Relaxed structures from a DFT study of W on Si's site at the threading edge (a-type) dislocation in SiC (P63mc)

They can include metastable forms and reference structures, such as a clean host or a free molecule. Learned potentials proposed many of the starting structures, and made any amorphous part.

The defect in the perfect supercell (C240Si239W, charge -2), relaxed in r2SCAN:
480
Lattice="15.3883 -15.992 0 15.3883 15.992 0 0 0 10.0766" pbc="T T T"
Si 13.815 -13.296 0.013
Si 16.962 -13.298 0.013
Si 3.121 0.015 0.013
Si 27.656 0.015 0.013
Si 13.842 13.282 0.013
Si 16.935 13.281 0.012
C 0 0 1.814
C 13.844 -13.314 1.896
C 16.933 -13.315 1.895
C 12.308 -10.652 1.888
C 15.388 -10.655 1.886
C 18.468 -10.652 1.888
C 7.696 -7.996 1.888
C 10.771 -7.991 1.888
C 13.85 -7.991 1.888
C 16.927 -7.992 1.888
C 20.006 -7.991 1.888
C 6.159 -5.333 1.887
C 9.235 -5.329 1.888
C 12.312 -5.328 1.888
C 15.388 -5.328 1.888
C 18.465 -5.328 1.888
C 21.542 -5.329 1.888
C 24.618 -5.333 1.887
C 4.622 -2.669 1.886
C 7.698 -2.666 1.887
C 10.774 -2.665 1.888
C 13.85 -2.664 1.888
C 16.927 -2.664 1.888
C 20.003 -2.665 1.888
C 23.079 -2.666 1.887
C 26.155 -2.669 1.886
C 3.091 -0.002 1.895
C 6.164 -0.002 1.888
C 9.238 -0.001 1.888
C 12.313 0 1.888
C 15.388 0 1.888
C 18.464 0 1.888
C 21.539 -0.001 1.888
C 24.612 -0.002 1.888
C 27.686 -0.002 1.896
C 4.619 2.667 1.885
C 7.696 2.664 1.887
C 10.773 2.664 1.887
C 13.85 2.665 1.887
C 16.927 2.665 1.887
C 20.004 2.664 1.887
C 23.081 2.664 1.887
C 26.157 2.667 1.885
C 6.156 5.332 1.887
C 9.232 5.329 1.888
C 12.31 5.329 1.887
C 15.388 5.329 1.887
C 18.467 5.329 1.887
C 21.545 5.329 1.888
C 24.621 5.332 1.887
C 7.693 7.996 1.888
C 10.768 7.991 1.888
C 13.848 7.993 1.887
C 16.929 7.993 1.887
C 20.008 7.991 1.888
C 12.304 10.653 1.888
C 15.389 10.657 1.885
C 18.473 10.653 1.888
C 13.842 13.315 1.895
C 16.935 13.315 1.895
Si 15.389 -14.25 2.48
Si 13.851 -11.549 2.521
Si 16.926 -11.549 2.521
Si 9.235 -8.885 2.519
Si 12.311 -8.883 2.52
Si 15.388 -8.886 2.519
Si 18.466 -8.883 2.52
Si 21.542 -8.885 2.518
Si 7.694 -6.219 2.519
Si 10.772 -6.218 2.519
Si 13.85 -6.219 2.519
Si 16.927 -6.22 2.519
Si 20.005 -6.218 2.519
Si 23.082 -6.219 2.519
Si 6.154 -3.553 2.519
Si 9.232 -3.553 2.519
Si 12.311 -3.553 2.519
Si 15.388 -3.554 2.519
Si 18.466 -3.554 2.519
Si 21.545 -3.553 2.519
Si 24.623 -3.553 2.519
Si 1.508 -0.872 2.481
Si 4.616 -0.89 2.521
Si 7.695 -0.889 2.52
Si 10.772 -0.888 2.519
Si 13.85 -0.888 2.519
Si 16.927 -0.888 2.519
Si 20.004 -0.888 2.519
Si 23.082 -0.889 2.52
Si 26.161 -0.89 2.521
Si 29.268 -0.872 2.481
Si 3.073 1.774 2.516
Si 6.151 1.775 2.518
Si 9.231 1.776 2.518
Si 12.31 1.777 2.518
Si 15.388 1.778 2.518
Si 18.467 1.777 2.518
Si 21.546 1.776 2.518
Si 24.625 1.775 2.518
Si 27.704 1.774 2.517
Si 4.613 4.44 2.518
Si 7.691 4.44 2.518
Si 10.77 4.442 2.518
Si 13.849 4.443 2.518
Si 16.928 4.443 2.518
Si 20.007 4.442 2.518
Si 23.086 4.44 2.518
Si 26.164 4.44 2.518
Si 9.231 7.106 2.519
Si 12.31 7.108 2.518
Si 15.388 7.11 2.518
Si 18.467 7.108 2.518
Si 21.546 7.106 2.519
Si 10.771 9.772 2.52
Si 13.85 9.776 2.517
Si 16.927 9.776 2.517
Si 20.006 9.772 2.52
Si 12.31 12.439 2.521
Si 15.389 12.443 2.516
Si 18.467 12.438 2.521
C 15.388 -14.217 4.404
C 13.85 -11.54 4.41
C 16.926 -11.54 4.41
C 9.235 -8.884 4.413
C 12.31 -8.879 4.413
C 15.388 -8.879 4.414
C 18.466 -8.879 4.413
C 21.542 -8.884 4.413
C 7.697 -6.22 4.413
C 10.773 -6.217 4.413
C 13.85 -6.216 4.413
C 16.927 -6.216 4.413
C 20.004 -6.217 4.413
C 23.08 -6.221 4.413
C 6.16 -3.556 4.414
C 9.236 -3.553 4.413
C 12.312 -3.552 4.413
C 15.388 -3.552 4.413
C 18.465 -3.552 4.413
C 21.541 -3.554 4.413
C 24.616 -3.557 4.414
C 1.537 -0.888 4.404
C 4.625 -0.894 4.41
C 7.699 -0.89 4.413
C 10.775 -0.888 4.413
C 13.851 -0.888 4.413
C 16.926 -0.888 4.413
C 20.002 -0.888 4.413
C 23.077 -0.89 4.413
C 26.152 -0.894 4.41
C 29.239 -0.889 4.404
C 3.078 1.777 4.41
C 6.155 1.775 4.413
C 9.234 1.776 4.413
C 12.311 1.777 4.413
C 15.388 1.777 4.413
C 18.466 1.777 4.413
C 21.543 1.776 4.413
C 24.622 1.775 4.413
C 27.698 1.777 4.41
C 4.615 4.442 4.413
C 7.693 4.441 4.413
C 10.771 4.441 4.413
C 13.849 4.442 4.413
C 16.927 4.442 4.413
C 20.006 4.441 4.413
C 23.084 4.441 4.413
C 26.162 4.442 4.413
C 9.23 7.105 4.413
C 12.309 7.106 4.413
C 15.388 7.107 4.413
C 18.467 7.106 4.413
C 21.547 7.105 4.413
C 10.767 9.768 4.413
C 13.848 9.772 4.413
C 16.928 9.772 4.413
C 20.009 9.768 4.413
C 12.302 12.433 4.41
C 15.388 12.436 4.41
C 18.475 12.433 4.41
Si 13.857 -13.328 5.029
Si 16.919 -13.328 5.029
Si 12.316 -10.661 5.038
Si 15.388 -10.662 5.042
Si 18.461 -10.662 5.038
Si 7.697 -7.997 5.037
Si 10.774 -7.995 5.037
Si 13.851 -7.997 5.038
Si 16.926 -7.997 5.038
Si 20.003 -7.996 5.037
Si 6.156 -5.33 5.038
Si 9.234 -5.33 5.037
Si 12.311 -5.33 5.037
Si 15.388 -5.331 5.037
Si 18.465 -5.33 5.037
Si 21.543 -5.33 5.037
Si 24.62 -5.33 5.038
Si 4.616 -2.666 5.041
Si 7.693 -2.666 5.038
Si 10.772 -2.665 5.037
Si 13.85 -2.665 5.037
Si 16.927 -2.665 5.037
Si 20.005 -2.665 5.037
Si 23.083 -2.666 5.038
Si 26.16 -2.666 5.042
Si 3.073 -0.007 5.029
Si 6.152 -0.004 5.038
Si 9.232 -0.001 5.037
Si 12.311 0 5.037
Si 15.388 0.001 5.037
Si 18.466 0 5.037
Si 21.544 -0.001 5.037
Si 24.624 -0.004 5.038
Si 27.704 -0.007 5.029
Si 4.607 2.66 5.04
Si 7.689 2.662 5.037
Si 10.77 2.665 5.037
Si 13.849 2.666 5.037
Si 16.928 2.666 5.037
Si 20.007 2.665 5.037
Si 23.088 2.662 5.037
Si 26.169 2.66 5.04
Si 6.15 5.328 5.037
Si 9.229 5.329 5.037
Si 12.309 5.332 5.037
Si 15.388 5.333 5.037
Si 18.468 5.332 5.037
Si 21.548 5.329 5.037
Si 24.627 5.328 5.037
Si 7.691 7.995 5.037
Si 10.769 7.996 5.037
Si 13.849 8 5.037
Si 16.928 8 5.037
Si 20.008 7.996 5.037
Si 12.308 10.664 5.038
Si 15.388 10.67 5.039
Si 18.469 10.664 5.038
Si 13.846 13.333 5.029
Si 16.93 13.333 5.029
Si 0 0 5.067
C 13.847 -13.307 6.905
C 16.93 -13.307 6.906
C 12.308 -10.653 6.924
C 15.389 -10.659 6.928
C 18.469 -10.653 6.924
C 7.696 -7.997 6.926
C 10.771 -7.991 6.926
C 13.849 -7.992 6.926
C 16.927 -7.991 6.926
C 20.006 -7.991 6.926
C 6.159 -5.333 6.926
C 9.234 -5.329 6.926
C 12.311 -5.328 6.926
C 15.388 -5.328 6.926
C 18.466 -5.328 6.926
C 21.543 -5.329 6.926
C 24.618 -5.333 6.926
C 4.618 -2.667 6.928
C 7.698 -2.666 6.926
C 10.774 -2.665 6.926
C 13.85 -2.664 6.926
C 16.927 -2.664 6.926
C 20.003 -2.664 6.926
C 23.079 -2.666 6.926
C 26.159 -2.667 6.928
C 3.096 -0.008 6.905
C 6.164 -0.002 6.923
C 9.238 -0.001 6.925
C 12.313 0 6.926
C 15.388 0 6.926
C 18.464 0 6.926
C 21.539 -0.001 6.925
C 24.613 -0.002 6.924
C 27.681 -0.008 6.905
C 4.618 2.666 6.928
C 7.696 2.664 6.926
C 10.773 2.664 6.926
C 13.85 2.665 6.926
C 16.927 2.665 6.926
C 20.004 2.664 6.926
C 23.081 2.664 6.926
C 26.159 2.666 6.928
C 6.155 5.331 6.926
C 9.232 5.328 6.925
C 12.31 5.329 6.926
C 15.388 5.329 6.925
C 18.467 5.329 6.926
C 21.545 5.328 6.925
C 24.622 5.331 6.926
C 7.693 7.995 6.926
C 10.769 7.991 6.925
C 13.849 7.993 6.926
C 16.928 7.993 6.926
C 20.008 7.991 6.925
C 12.305 10.653 6.923
C 15.389 10.658 6.928
C 18.472 10.653 6.923
C 13.834 13.313 6.905
C 16.942 13.313 6.905
C 0 -0.001 6.962
Si 15.388 -12.458 7.559
Si 12.317 -12.436 7.558
Si 18.46 -12.436 7.557
Si 10.774 -9.771 7.556
Si 13.852 -9.776 7.555
Si 16.925 -9.776 7.555
Si 20.003 -9.771 7.556
Si 9.233 -7.106 7.556
Si 12.311 -7.107 7.557
Si 15.388 -7.108 7.556
Si 18.465 -7.107 7.557
Si 21.544 -7.106 7.556
Si 4.615 -4.44 7.555
Si 7.694 -4.441 7.556
Si 10.772 -4.442 7.556
Si 13.85 -4.442 7.556
Si 16.927 -4.442 7.556
Si 20.005 -4.442 7.556
Si 23.083 -4.441 7.556
Si 26.162 -4.44 7.555
Si 3.061 -1.768 7.558
Si 6.151 -1.777 7.555
Si 9.232 -1.777 7.557
Si 12.311 -1.777 7.556
Si 15.389 -1.777 7.557
Si 18.466 -1.777 7.556
Si 21.545 -1.777 7.557
Si 24.626 -1.777 7.555
Si 27.716 -1.768 7.558
Si 1.571 0.907 7.571
Si 4.615 0.882 7.557
Si 7.694 0.886 7.556
Si 10.773 0.888 7.556
Si 13.85 0.889 7.556
Si 16.927 0.889 7.556
Si 20.004 0.888 7.556
Si 23.083 0.886 7.556
Si 26.162 0.882 7.557
Si 29.206 0.907 7.57
Si 6.151 3.551 7.558
Si 9.23 3.552 7.556
Si 12.31 3.554 7.556
Si 15.388 3.555 7.556
Si 18.467 3.554 7.556
Si 21.547 3.552 7.556
Si 24.626 3.551 7.558
Si 7.692 6.218 7.556
Si 10.769 6.217 7.556
Si 13.849 6.22 7.556
Si 16.928 6.22 7.556
Si 20.008 6.217 7.556
Si 23.085 6.218 7.556
Si 9.232 8.884 7.557
Si 12.308 8.884 7.556
Si 15.388 8.888 7.557
Si 18.469 8.884 7.556
Si 21.545 8.884 7.557
Si 13.844 11.552 7.557
Si 16.932 11.553 7.557
Si 15.388 14.177 7.57
C 12.283 -12.392 9.45
C 18.493 -12.392 9.45
C 4.67 0.889 9.449
C 26.107 0.889 9.45
C 1.77 1.021 9.386
C 29.005 1.023 9.385
C 13.824 11.503 9.449
C 16.953 11.502 9.449
C 15.389 13.95 9.385
C 15.388 -12.439 9.455
C 10.761 -9.755 9.451
C 13.848 -9.766 9.451
C 16.929 -9.765 9.451
C 20.016 -9.755 9.451
C 9.23 -7.101 9.451
C 12.31 -7.103 9.452
C 15.388 -7.103 9.451
C 18.467 -7.103 9.452
C 21.547 -7.101 9.451
C 4.621 -4.447 9.451
C 7.696 -4.442 9.451
C 10.773 -4.441 9.452
C 13.85 -4.44 9.451
C 16.927 -4.44 9.451
C 20.004 -4.441 9.451
C 23.081 -4.442 9.451
C 26.156 -4.447 9.451
C 3.076 -1.777 9.454
C 6.161 -1.778 9.451
C 9.237 -1.777 9.452
C 12.313 -1.776 9.451
C 15.388 -1.776 9.451
C 18.464 -1.776 9.451
C 21.54 -1.777 9.452
C 24.616 -1.778 9.451
C 27.701 -1.777 9.454
C 7.715 0.888 9.451
C 10.78 0.888 9.451
C 13.852 0.888 9.451
C 16.925 0.888 9.451
C 19.997 0.888 9.451
C 23.062 0.888 9.451
C 6.165 3.559 9.451
C 9.237 3.552 9.451
C 12.312 3.552 9.451
C 15.388 3.552 9.451
C 18.465 3.552 9.451
C 21.54 3.552 9.451
C 24.612 3.559 9.451
C 7.697 6.221 9.451
C 10.77 6.212 9.451
C 13.849 6.213 9.451
C 16.928 6.213 9.451
C 20.007 6.212 9.451
C 23.08 6.221 9.451
C 9.232 8.882 9.452
C 12.302 8.865 9.451
C 15.388 8.872 9.451
C 18.475 8.865 9.451
C 21.545 8.882 9.452
W 15.386 -15.989 9.624
Si 15.388 -10.667 10.074
Si 12.3 -10.643 10.075
Si 18.477 -10.644 10.075
Si 7.694 -7.995 10.075
Si 10.768 -7.989 10.075
Si 13.85 -7.996 10.075
Si 16.927 -7.996 10.075
Si 20.009 -7.989 10.075
Si 6.155 -5.33 10.074
Si 9.231 -5.328 10.075
Si 12.31 -5.33 10.075
Si 15.388 -5.331 10.075
Si 18.466 -5.33 10.075
Si 21.546 -5.328 10.075
Si 24.622 -5.33 10.074
Si 4.611 -2.663 10.073
Si 7.692 -2.665 10.075
Si 10.772 -2.665 10.075
Si 13.85 -2.665 10.075
Si 16.927 -2.665 10.075
Si 20.005 -2.665 10.075
Si 23.084 -2.665 10.075
Si 26.166 -2.663 10.073
Si 6.175 0.001 10.075
Si 9.241 0 10.075
Si 12.313 0 10.075
Si 15.388 0 10.075
Si 18.464 0 10.075
Si 21.536 0 10.075
Si 24.601 0.001 10.075
Si 4.619 2.667 10.07
Si 7.696 2.664 10.074
Si 10.773 2.665 10.075
Si 13.85 2.665 10.075
Si 16.927 2.665 10.075
Si 20.004 2.665 10.075
Si 23.081 2.664 10.074
Si 26.158 2.667 10.07
Si 6.157 5.333 10.074
Si 9.232 5.328 10.075
Si 12.31 5.329 10.075
Si 15.388 5.33 10.075
Si 18.467 5.329 10.075
Si 21.545 5.328 10.075
Si 24.62 5.333 10.074
Si 7.695 7.997 10.075
Si 10.768 7.989 10.075
Si 13.848 7.993 10.074
Si 16.928 7.993 10.074
Si 20.009 7.989 10.075
Si 12.302 10.642 10.075
Si 18.475 10.642 10.075
Si 15.388 10.657 10.07
